First-principles data

At the r2SCAN+rVV10 with HSE06 band edges level, Cl incorporated on the O sublattice in monoclinic TeO2 (space group C2/c, No. 15) (remark: further charges may be stable) shows a PL FWHM (300 K, hole capture, initial charge -1) of 0.50 eV.
According to r2SCAN with HSE06 band edges, Zn incorporated on the Mg sublattice in α-PbO2-type MgF2 (remark: further charges may be stable) has an emission linewidth at 300 K for electron capture by the +1 charge state of 0.90 eV.
According to r2SCAN with HSE06 band edges, an interstitial H atom in orthorhombic SrTeO4 (space group Pbcn, No. 60) has a PL FWHM (300 K, hole capture, initial charge -1) of 0.72 eV.
At the r2SCAN with HSE06 band edges level, a missing S atom in tetragonal Y4Si2O7S3 (space group I41/amd, No. 141) (crystallographic site 4a located at 0, 0.75, 0.12) (remark: further charges may be stable) shows a PL FWHM (300 K, hole capture, initial charge +1) of 0.56 eV.
At the r2SCAN with HSE06 band edges level, vanadium incorporated on the Be sublattice in antifluorite Be2C shows an emission linewidth at 300 K for electron capture by the +2 charge state of 0.53 eV.
According to DD-RSH-CAM, an interstitial W atom in 4H-SiC has an emission linewidth at 300 K for electron capture by the +2 charge state of 0.47 eV.
At the r2SCAN with HSE06 band edges level, K incorporated on the Zn sublattice in rhombohedral ZnInGaO4 (space group R3m, No. 160) (remark: further charges may be stable) shows an emission linewidth at 300 K for electron capture by the 0 charge state of 0.56 eV.
According to r2SCAN with HSE06 band edges, a missing O atom in tetragonal YCuOSe (space group P4/nmm, No. 129) (remark: further charges may be stable) has an emission linewidth at 300 K for electron capture by the +2 charge state of 0.48 eV.
According to r2SCAN with HSE06 band edges, N on O's site in NaCa2Si3O8(OH) (space group P-1) (site 2i at 0.23 0.59 0.6) has an emission linewidth at 300 K for electron capture by the 0 charge state of 0.89 eV.
At the r2SCAN+rVV10 with HSE06 band edges level, Tm incorporated on the Cu sublattice in tetragonal Cu2MoS4 (space group P-42m, No. 111) (remark: further charges may be stable) shows an emission linewidth at 300 K for electron capture by the +2 charge state of 0.20 eV.
At the r2SCAN with HSE06 band edges level, Ti on Mg's site in geikielite (MgTiO3) (space group R-3) (remark: further charges may be stable) shows a PL FWHM (300 K, hole capture, initial charge +1) of 0.59 eV.
According to r2SCAN with HSE06 band edges, a missing O atom in rhombohedral Ba2BiSbO6 (space group R-3, No. 148) has an emission linewidth at 300 K for electron capture by the +1 charge state of 0.57 eV.
At the r2SCAN with HSE06 band edges level, Na on Zr's site in HfZrO4 (space group P21) shows an emission linewidth at 300 K for electron capture by the -2 charge state of 0.69 eV.
According to r2SCAN with HSE06 band edges, F incorporated on the Se sublattice in cubic FeSe2 (space group Pa-3, No. 205) has a PL FWHM (300 K, hole capture, initial charge 0) of 0.21 eV.
At the r2SCAN+rVV10 with HSE06 band edges level, Mg vacancy in MgZnSe2 (space group Cm) (site 2a at 0 0 0) shows an emission linewidth at 300 K for electron capture by the -1 charge state of 0.37 eV.
At the r2SCAN+rVV10 with HSE06 band edges level, Mg incorporated on the Tm sublattice in orthorhombic CsTmZnTe3 (space group Cmcm, No. 63) (remark: further charges may be stable) shows an emission linewidth at 300 K for electron capture by the 0 charge state of 0.47 eV.